DFT results

1. NbTaC [P21/m]: r²SCAN average Nb-site bond length (3 nearest neighbors) 2.200 Å
2. Sn2GeSi5 [P3m1], +1.6% biaxial strain in the (0001) plane: WC (remark: doubtful: the average over energy may be far from the value at the Fermi level itself, and can even change the other way) electronic density of states near the Fermi level (within about 0.2 eV) 0.094 states/eV per atom
3. SrPd2Ga3 intermetallic [P6/mmm]: LDA electronic density of states near the Fermi level (within about 0.2 eV) 0.551 states/eV per atom
4. Y2ZnIn [Fm-3m], +1.5% biaxial strain in the (110) plane, other dimensions held: HSE06 electronic density of states near the Fermi level (within about 0.2 eV) 0.532 states/eV per atom, ⟨v_F⟩ 4.654 10⁵ m/s, strain energy per atom 5.072 meV atom⁻¹, ⟨σ_∥⟩ (tension positive) 2.126 GPa
5. Y4BiAsO4 [Cmmm]: HSE06 (remark: doubtful: the cell and its end members may not have kept one structure) ΔE_mix vs. I4/mmm Y2BiO2 and I4/mmm Y2AsO2 10.56 meV atom⁻¹
6. Na2MnSnCl6 (sodium manganese tin chloride) [R3], using the Na2MnSnBr6 cell parameters: PBEsol minimum optical phonon frequency ω_min at the Γ point (imaginary modes negative) 37.75 cm-1
7. MgIr2In [Fm-3m]: TM average volume per atom 15.6 Å^3/atom
8. Ag4CuSi (silver copper silicide) [P4/mmm]: PBEsol K_0 100 GPa